Simulation summary

At the r2SCAN+rVV10 level, Fm-3m Au(111) on R3m GeTe(11-20) shows a shortest distance across of 2.54 Å and an interface dipole of 0.64 eV. At the r2SCAN+rVV10 level, hexagonal Pd2Ge (10-11)/tetragonal HgCdTe2 (001) [zincblende (100)] shows a shortest distance across of 2.65 Å and an interface dipole of 0.14 eV. According to r2SCAN with HSE06 band edges, a film of V3Sb on 3C-SiC (100) (remark: this method failed its lab check) has an electron barrier of 0.48 eV and a hole barrier of 1.74 eV. According to r2SCAN meta-GGA, a film of ZrOs2 on Si (110) has an interface energy of 0.13 J/m².